Simulation summary

We ran LC-ωPBE-D3(BJ)/SMD//B3LYP-D4 on aqueous Si-N scission with the HF/H3O⁺ pair as the etchant (SiF3-N(CH3)2 cluster for SiCN) (associative route in 1 M pre-associated etchant with 3 extra explicit solvent waters) (remark: this method missed its lab check; ωB97M-V's Si-N barriers are far below those from measured etch rates) and found that its activation free energy at 25 °C (largest rise from the reactants or any earlier minimum) is 74.0 kJ mol⁻¹ and its log10(k_Eyring/s⁻¹) per bond at 25 °C with 1 mol/L pre-associated etchant is -0.2.
We ran r²SCAN on HSE06 geometries on the yttrium–gallium complex (Y_Al–Ga_Al) in AlN (charge +1, spin 1/2, about C1 symmetry, nucleus: Y with 5 N at 2.14 to 2.85 Å, part of the defect, 2.2 Å from the atom with the most spin) (remark: the isotropic part lacks core polarization) and found that its A_iso(⁸⁹Y) is -3.77 MHz and its ⁸⁹Y uniaxial hyperfine constant (A∥ − a_iso)/2 is -13.2 MHz.
When thermal Ni2Al3 ALD on Al-terminated Ni2Al3(10-11) with the amidinate precursor Ni(Me-amd)2 followed in turn by the co-reactants Al(CH3)3 and H2 (doses: 10 Pa for 2 s then 100 Pa for 10 s then 100 Pa for 10 s, with 5 s purges, Me-amd: N,N'-dimethylacetamidinate) is calculated with a mean-field microkinetic model on r²SCAN+rVV10//rev-vdW-DF2 (worse than guessing on published processes) (remark: this model missed its lab check; growth from the precursor alone may be false; the precursor already loosens a ligand as it lands; the model has no sink for the precursor's carbon, so any that stays limits growth; saturation is unsure, as dense layers rebuild the surface; no growth of Ni2Al3, with solid AlN favoured; that may be false, as this functional puts deposition too far uphill; not yet steady), the net Al growth per cycle at 100 °C is 0.00 atoms/nm² and the net Ni growth per cycle at 100 °C is 0.064 atoms/nm².
When an O atom (bonded to 1 In and 3 Zn; 2.29 Å from the defect) at an O vacancy holding two H (charge +2; as one H on metal and a hydroxyl; the missing O was bonded to 2 Ga and 1 Zn; nearest metals Ga at 1.6 Å, Zn at 2.7 Å, Ga at 2.8 Å, Ga at 2.8 Å and Ga at 3.1 Å) in non-crystalline In–Ga–Zn oxide with [In]:[Ga]:[Zn] = 1:2:1 is calculated with DFT-r2SCAN (remark: not checked against measurements; a learned potential made the glass; without the cell's charged background, about 0.2 eV higher per unit of positive charge; with the core hole its sign may differ), the initial-state O 1s binding energy relative to the average for oxygen in the defect-free film is -0.10 eV and the O 1s binding energy shift without final-state effects, relative to the same atom in the absence of the defect is 0.27 eV.
We ran harmonic transition-state theory on r²SCAN+rVV10//rev-vdW-DF2 on the step CH3CH2OH* → CH3CH2O* + H* on DMPD-precovered Ru(0001) (1.3 DMPD/nm²) (1.59 nm² cell, dmpd: 2,4-dimethylpentadienyl) (remark: the same calculation in rev-vdW-DF2 missed its lab check on clean surfaces' barriers; any barrier to entering the layer is left out) and found that its log10 of the probability of reaction per impinging gas molecule at 300 °C, provided the layer does not block it is -0.4.
When a Ga atom (bonded to 5 O; to 6 O without the defect; 2.15 Å from the defect) at an O vacancy (charge +2; the missing O was bonded to 3 Ga; nearest metals Ga at 2.2 Å, Ga at 2.4 Å, Ga at 2.5 Å, Ga at 2.5 Å and Ga at 2.8 Å) in amorphous oxide of Ga and Zn in the atomic ratio 5:1 is calculated with DFT-r2SCAN (remark: such values missed their lab check; a learned potential made the glass; includes a lasting rearrangement of the glass), the quadrupole interaction constant C_Q of the ⁷¹Ga nucleus is -12.4 MHz and the quadrupolar asymmetry parameter ηQ is 0.51.
When a single Sb adatom on W(100) is calculated with RPBE (remark: not checked against measurements), the adsorption energy relative to the free atom (negative = bound) is -4.707 eV.
When an ordered monolayer of the alkyne C14H26 (R-C≡CH → RCC* + ½ H2, R = dodecyl) on pristine Al(111) (molecular coverage 4.15 nm⁻², 2 per periodic cell) is calculated with BEEF-vdW on rev-vdW-DF2 geometries (remark: not checked against measurements; a thicker slab binds a little more weakly), the SAM formation energy per molecule vs the unfunctionalized surface and gas-phase precursor (negative if exothermic) is -1.14 eV.
We ran r²SCAN+rVV10 on R-type (parallel) bilayer GaSe with the stacking sequence AbbA BccB (P = 8 GPa along the layer normal, ABC notation starting at the bottom, uppercase for anion sites) (remark: not checked against measurements) and found that its vacuum-aligned VBM (upper-side vacuum as zero, at 0.14 of the Γ-to-K path) is -5.319 eV, its proportion of the valence-band-edge state localised in layer 1 from the bottom is 49 %, its proportion of the valence-band-edge state localised in layer 2 from the bottom is 51 %, its CBM energy at the M point referenced to the top-surface vacuum level is -3.728 eV, its layer-resolved CBM weight (layer 1, numbered bottom to top) is 54 % and its layer-resolved CBM weight (layer 2, numbered bottom to top) is 46 %.
When an excess Ag atom in non-crystalline GeSe (q = -1, EF = Eg/2 above the VBM, average of the lowest-energy sites of all cells) is calculated with r²SCAN+rVV10 on r²SCAN geometries (remark: not checked against measurements; a learned potential made the glass), the insertion energy relative to bulk Ag is 0.02 eV and the E_sol (ref. free Ag atom) is -3.15 eV.
When O interstitial near the Al2O3–Si(001) interface (0.5 Å into the amorphous Al2O3 from interface 2, the lower (001) face of Si against Al2O3, bonded to 2 Si at charge 0, bonded to 3 Al at charge -2) is calculated with DFT-HSE06 (remark: one site in one model; includes a wider rearrangement of the stack; the defect moves or rebonds away from this site; not converged with the cell's size; its depth differs with its charge; this method missed its lab check; includes rebonding), the offset ΔQ of the potential energy minima in the configuration coordinate diagram, 0/-2 is 23.3 amu^½ Å.
When an O atom (of a hydroxyl; neighbours Ga at 1.95 Å (which has 5 O), Ga at 1.99 Å (5 O); H at 0.974 Å; 0.97 Å from the defect) at interstitial H (charge +1; as a hydroxyl; nearest metals Ga at 2.5 Å, Ga at 2.5 Å, Ga at 3.3 Å, Zn at 3.4 Å and Ga at 3.5 Å) in amorphous In-Ga-Zn oxide (In:Ga:Zn = 1:3:2) is calculated with HSE06 on r²SCAN geometries (remark: such values missed their lab check; a learned potential made the glass), the ¹⁷O quadrupole coupling constant (C_Q) is 8.66 MHz and the quadrupolar asymmetry parameter ηQ is 0.56.
When SiBrCH3* scission to SiCH3* + Br* on Si-terminated ZrSi2 (021) (axis convention c < a < b) is calculated with RPBE//rev-vdW-DF2, the forward activation barrier from the adsorbed reactant is 0.34 eV.
When a surface Mo atom (bonded to 10 Mo, and to I of the adsorbate; level with the adsorbate-free surface's top heavy atom; one of 9 alike) beside reacted SiI4 (split into Si (on Mo) and 4 × I (on Mo)) on pristine Mo(110) (coverage 0.89 × 10¹⁴ cm⁻²) is calculated with RPBE ΔSCF on r²SCAN+rVV10 geometries (remark: its lab check passed, but had no case like this; other products may be lower), the Mo 3d5/2 BE (vs. EF, one-point calibration to experiment) is 227.70 eV and the Mo 3d5/2 chemical shift referenced to the substrate's own Mo 3d5/2 line is -0.19 eV.
When *Ir(CH2CHCH2)3 → *Ir(CH2CHCH2)2(CH2CCH2) + *H on Ir(111) predosed with oxygen to 5.0 atoms nm⁻² (lateral cell area: 1.61 nm²) is calculated with harmonic transition-state theory on RPBE//rev-vdW-DF2 (remark: may be too fast, as any rise to the separated fragments isn't counted; the reactant is unbound in this method, so this means little), the log10 of the forward rate constant in s⁻¹ at 200 °C is 9.0, the log10 of the forward rate constant in s⁻¹ at 300 °C is 9.8 and the log10 of the forward rate constant in s⁻¹ at 400 °C is 10.3.
When an unsupported 5-cation-layer (111) slab cleaved from ferroelectric o-ZrO2 (Pca21) (polar axis along c, 1 HF adsorbed on each surface per 46 Å² cell) is calculated with r²SCAN+rVV10 (remark: not checked against measurements; includes the effect of the field from its faces' net charge; it may have no barrier to the lower form; only metastable), the ΔE above the lowest-energy configuration found for the same film is 16 meV per cation.
When a Pca2_1 ZrO2(001) ferroelectric capacitor with IrAl(110) top and bottom electrodes in short circuit (8-cation-layer monodomain film, abrupt interfaces, CsCl-type IrAl electrodes strained to match, cubic fluorite as the polarization reference) is calculated with PBEsol on r²SCAN+rVV10 geometries (remark: not checked against measurements), the out-of-plane internal field E_int in the film (positive if parallel to the polarization) is 2.2 MV/cm.
When the intermediate in the aqueous cleavage of the Si-N bond of Si(OSi(OH)3)(OH)2-NHSiH3 (a cluster model of nitride with silica on it) by two HF (3 further explicit waters, etchant at 1 mol/L, its parts already together, associative path; at this point: adduct) is calculated with ωB97M-V/SMD//B3LYP-D4, the Si-N Wiberg bond order (bond to the leaving group) is 0.38, the intrinsic atomic orbital partial charge on the central silicon atom is 1.91 e, the partial charge on the leaving nitrogen from intrinsic atomic orbital analysis is -0.94 e and the Wiberg bond index of the newly formed Si–F bond is 0.53.
We ran LAK on r²SCAN geometries on a Zn atom (neighbours O at 1.98, 2.02 and 2.05 Å; H at 1.63 Å; nearest metal Ga at 2.90 Å; 1.63 Å from the defect) at interstitial H (charge -1; as H on metal; nearest metals Zn at 1.6 Å, Ga at 1.8 Å, In at 3.1 Å, In at 3.3 Å and In at 3.3 Å) in non-crystalline In–Ga–Zn oxide with [In]:[Ga]:[Zn] = 3:1:1 (remark: such values missed their lab check; a learned potential made the glass; usually not the lowest form at this charge) and found that its C_Q(⁶⁷Zn) is -11.1 MHz and its quadrupolar asymmetry parameter ηQ is 0.25.
We ran r²SCAN+rVV10 on a Si atom (bonded to C and 3 Cl, and to O of the surface) of intact adsorbed SiMeCl3 on hydroxylated monoclinic HfO2(-111), with 2.3 terminal OH and 2.3 bridging OH per nm² (coverage 0.76 per nm²) (remark: at best metastable, as a reacted form is lower) and found that its d(Si–C) is 1.85 angstrom, its Si-Cl bond length (min) is 2.14 angstrom, its length of the longest silicon–chlorine bond is 2.30 angstrom, its silicon–oxygen bond distance to the surface is 1.71 angstrom and its vertical offset Δz from the highest non-H atom of the pre-adsorption surface is 1.5 angstrom.
We ran harmonic transition-state theory on RPBE//rev-vdW-DF2 on the reaction Ti(N(CH3)2)4* → Ti(CH3NCH2)(N(CH3)2)3* + H* on Si-terminated C54-TiSi2(111) precovered with 5.5 I per nm² (lateral cell area: 1.82 nm²) (remark: the barrier may be too high, as the path starts above the reactants' lowest state; may be too fast, as any rise to the separated fragments isn't counted; the reactant is unbound in this method, so this means little) and found that its log10 of the forward rate constant in s⁻¹ at 200 °C is 2.5, its log10 of the forward rate constant in s⁻¹ at 300 °C is 4.1 and its log10 of the forward rate constant in s⁻¹ at 400 °C is 5.3.
When P migration by the interstitial mechanism in CoAl (space group Pm-3m) (at the highest saddle for diffusion in three dimensions, P next to 2 Co and 3 Al, host Al displaced off the lattice sites) is calculated with DFT-r2SCAN (remark: run without spin, though r2SCAN would give the crystal moments), the closest P-Co contact is 1.96 angstrom, the closest P-Al contact is 2.08 angstrom, the P offset from the closest perfect-lattice Al position (a vacancy) is 1.32 angstrom and the site-to-site distance d for the P jump is 1.08 angstrom.
When the gas-phase protolysis Al(CH3)2Cl + HN(CH3)2 → Al(N(CH3)2)(CH3)Cl + CH4 is calculated with CCSD(T)//ωB97X-D3(BJ), the H(products) − H(reactants) at 298 K is -98.3 kJ mol⁻¹.
When a cobalt interstitial (Co_i) in hexagonal MoTe2 is calculated with DFT-HSE06 (remark: a lower state may be missing; less sure for a partly filled d or f shell; this method missed its lab check), the (+/0) charge transition level above the VBM is 0.35 eV, the (+/0) charge transition level below the CBM is 0.86 eV, the (0/-) charge transition level above the VBM is 1.07 eV and the (0/-) charge transition level below the CBM is 0.14 eV.
We ran LAK on r²SCAN geometries on an In atom (bonded to 6 O at 2.14 to 2.25 Å) in non-crystalline In–Ga–Zn oxide with [In]:[Ga]:[Zn] = 2:1:3 (defect-free, melt-quenched sample 5) (remark: such values missed their lab check, which had only other elements; a learned potential made the glass) and found that its C_Q(¹¹⁵In) is 113 MHz.
When an ordered substitutional alloy with Si occupying 1/16 of the Ge sites in Ge (space group Fd-3m) (charge-neutral Ge15Si cell with F-43m symmetry, sheared on the (111) plane in the [11-2] direction, remaining stresses relaxed to zero) is calculated with DFT-r2SCAN, the change in volume when sheared to 1.4% strain is -0.1 %, the change in volume when sheared to 3.5% strain is 0.0 %, the change in volume when sheared to 7% strain is -0.1 %, the change in volume when sheared to 10.5% strain is -0.2 %, the change in volume when sheared to 14% strain is -0.2 % and the change in volume when sheared to 17.5% strain is -0.4 %.
We ran PBEsol ΔSCF on r²SCAN+rVV10 geometries on a C atom (in CH3O3S; bonded to 3 H and S) of the adsorbed product of the step OH* + MeSO3H → O3SMe* + H2O on Y2O3(111) (bixbyite, hydroxylated, bridging OH: 3.1 nm⁻²) (coverage 0.52 × 10¹⁴ cm⁻²) (remark: its lab check passed, but had no case like this; the product may have lower forms) and found that its C 1s BE (vs. E_vac of the adsorbate-free surface, one-point calibration to experiment) is 290.73 eV.
We ran ωB97M-V/C-PCM//B3LYP-D4 on the process HF + GeH(GeH3)(SiH3)2 → GeF(GeH3)(SiH3)2 + H2 in the aqueous phase (non-ionized species at 1 mol·L⁻¹ in pure water, solvent not modeled explicitly) (remark: checked against only a few measurements) and found that its Gibbs free energy change for the reaction at 25 °C is -18.7 kJ mol⁻¹.
We ran optB88-vdW//rev-vdW-DF2 on the reaction Rh(acac)(cod)* + H* → Rh(cod)* + Hacac* on Rh(211) precovered with 11.2 H per nm² (1.78 nm² cell, Hacac: acetylacetone (enol), acac: acetylacetonate, cod: 1,5-cyclooctadiene) (remark: the same calculation in rev-vdW-DF2 missed its lab check on clean surfaces' barriers; the barrier may be too high, as the path starts above the reactants' lowest state; the barrier may be too low, as DFT didn't follow the whole path; DFT didn't follow the whole path) and found that its activation energy relative to the separately adsorbed reactants is 1.05 eV.
When an O atom (bonded to 2 Ga and 2 Zn at 1.82 to 2.50 Å) in amorphous oxide of Ga and Zn in the atomic ratio 1:5 (defect-free, melt-quenched sample 7) is calculated with r²SCAN with semicore states (remark: such values missed their lab check; a learned potential made the glass; the sign means little, as η is near 1), the ¹⁷O quadrupole coupling constant (C_Q) is -3.43 MHz.
When substitutional manganese on the hafnium site (Mn_Hf) in ZrHfO4 (space group Pc) (polar orthorhombic phase, Hf and Zr in alternate (001) planes, charge -2, spin 5/2, about C1 symmetry, nucleus: Mn with 6 O at 2.09 to 2.34 Å, part of the defect and with the most spin) is calculated with r²SCAN on HSE06 geometries, the integrated spin magnetization in the atom's Voronoi volume is 4.618 electrons.
We ran r²SCAN+rVV10 on the reaction Si-H* + Mn(EtCp)2 → Si-Mn(EtCp)* + EtCpH (ligand exchange on a hydrogen-ended surface) on H-covered Si(100)-(2×1) at 1 ML (one H per dimer atom) (lateral cell area of 1.18 nm²) (remark: not checked against measurements; a higher saddle may lie on the way; a spin crossing wasn't calculated; its electronic state is in doubt; the path was followed in a higher electronic state; the saddle covers only a later part of the step; the saddle covers only part of the step) and found that its Eb,rev referenced to the adsorbed products is 1.10 eV.